* gaseous Rh(OMe)3, name: trimethoxorhodium: ωB97M-V without VV10//ωB97X-D3(BJ) (remark: not checked against measurements) average static electronic dipole polarizability 14.0 Å^3
* model 2 of the SiO2/Si(001) interface, Si dangling bond (backed by three Si, a centre of the Pb family) near the interface, 1.2 Å into the Si from interface 2, total charge 0, reaction: Si-H + HF → Si-F + H2: r²SCAN+rVV10 (remark: one path at one site in one model; the products have a lower arrangement; not checked against measurements) product-state energy referenced to the isolated neutral passivated defect and gaseous HF -0.53 eV
* hydrogen-passivated silicon (110) surface outside the reaction site, reaction GeCl2(g) → GeCl2* (addition to dangling bonds; the Ge atom bridges the two sites) at two bonded surface atoms (bare Ge and bare Ge), surface cell area 1.25 nm²: transition-state theory on r²SCAN+rVV10 (remark: this method missed its lab check on barriers; a barrierless path may exist) log10 r (r in s⁻¹ per free site), from the gas phase at 1 Torr and 800 °C 4.2, log10 r (r in s⁻¹ per free site), from the gas phase at 1 Torr and 1000 °C 3.8, log10(k/s⁻¹) from the adsorbed state at 400 °C 10.9, log10(k/s⁻¹) from the adsorbed state at 600 °C 11.2, log10(k/s⁻¹) from the adsorbed state at 800 °C 11.4, log10(k/s⁻¹) from the adsorbed state at 1000 °C 11.6
* TS1 of aqueous Si-N scission by OH⁻ (silicon nitride modeled as the cluster Si(NHSiH3)(NH2)2-NHSiH3), 3 further explicit waters, etchant at 1 mol/L, associative path; at this point: Si-O forms: ωB97M-V/SMD//B3LYP-D4 Si-N Wiberg bond order (bond to the leaving group) 0.75, q_IAO(central Si) 1.71 e, intrinsic atomic orbital (IAO) charge of the departing nitrogen -1.18 e, WBI(Si–O, forming) 0.16
* Ti substitution for Ni at the coincidence-lattice interface between NiAl(110) and O-terminated α-quartz SiO2(0001), 1 solute per 1.74 nm², 15:8 surface unit cell match, twist angle 30°, SiO2 strain 2.9% and 0.8%: DFT (PBEsol) (remark: the same calculation in r2SCAN missed its lab check; an idealized interface, with no sites tried inside the SiO2; the partner has distorted; the conductor would break within itself first; the fracture surfaces are metastable; the bare oxygen-rich face may have a lower form) ΔW_sep per solute atom (Rice-Wang), solute on the NiAl fracture surface, negative for embrittlement 0.17 eV
* hydroxylated monoclinic HfO2(001) surface (7.6 bridging OH/nm²), surface O atom (bonded to 2 Hf, and to Hf of the adsorbate; 0.6 Å below the adsorbate-free surface's top heavy atom; one of 2 alike) beside the adsorbed product of the step O-H* + Hf(NMe2)4 → O-Hf(NMe2)3* + HNMe2, adsorption density 0.95 nm⁻²: r²SCAN+rVV10 (remark: the product may have lower forms) minimum O–Hf bond length 2.03 Å, longest O–Hf bond 2.15 Å, r(O_surf–Hf_ads) 2.16 Å
* YAG (Al5Y3O12), Ga substituting for Y (Ga_Y): HSE06 hybrid DFT (remark: the carriers may be the host's own; a charge may not be stable; the host's gap may be too narrow) trap level Et − Ev (+/2+) 0.56 eV, trap depth Ec − Et (+/2+) 5.73 eV
* non-crystalline In–Ga–Zn oxide with [In]:[Ga]:[Zn] = 4:2:3, O atom (bonded to 1 In and 3 Zn; 3.94 Å from the defect) at an O vacancy (charge +2; the missing O was bonded to 1 In, 1 Ga and 1 Zn; nearest metals Zn at 2.1 Å, Ga at 2.4 Å, In at 2.5 Å, In at 3.0 Å and Zn at 3.0 Å): r2SCAN meta-GGA (remark: such values missed their lab check; a learned potential made the glass) NQCC C_Q for ¹⁷O -2.77 MHz, asymmetry ηQ of the quadrupole coupling tensor 0.81
* beta-Si3N4, P–B defect pair (P_Si–B_Si), charge +1, spin 1/2, about C1 symmetry, nucleus: P with 4 N at 1.65 to 1.67 Å, part of the defect, 4.1 Å from the atom with the most spin: HSE06 hybrid DFT (remark: the isotropic part lacks core polarization) smallest-magnitude principal value of the ³¹P hyperfine tensor -3.46 MHz, ³¹P principal hyperfine coupling constant (intermediate in magnitude) -4.34 MHz, largest-magnitude principal value of the ³¹P hyperfine tensor -4.71 MHz
* single H trapped at an O vacancy in amorphous In–Ga–O with an In:Ga cation ratio of 1:2, mean of the values at the individual sites: DD-PBE0 + transition-state theory with r²SCAN prefactors (remark: a learned potential made the glass; not checked against measurements) log10 hopping rate [s⁻¹], easiest (lowest-Ea) H hop among metals, charge +1, 100 °C -6.0, log10 hopping rate [s⁻¹], easiest (lowest-Ea) H hop among metals, charge +1, 250 °C -0.5, log10 hopping rate [s⁻¹], easiest (lowest-Ea) H hop among metals, charge +1, 400 °C 2.5
* I loss from SiI3OC(CH3)(CHC(CH3)(O))* to form SiI2OC(CH3)(CHC(CH3)(O))* + I* on PtSi(011) (Si-terminated, axis convention b < a < c): harmonic transition-state theory on rev-vdW-DF2 (remark: this method missed its lab check on barriers; a lower, chelated state may have been missed; the barrier may be too low, as DFT didn't follow the whole path) log10 k_fwd (s⁻¹) at 200 °C 12.3, log10 k_fwd (s⁻¹) at 300 °C 12.5, log10 k_fwd (s⁻¹) at 400 °C 12.5
* V_O defect in amorphous In-Ga oxide, In/Ga = 3/1, model 3 (180 atoms/cell): HSE06 (relaxed in HSE06) (remark: a learned potential made the glass; not checked against measurements; the RPA puts such levels lower in energy) trap depth below EC of the (+2/0) level, with the energetically preferred site taken for each charge -0.37 eV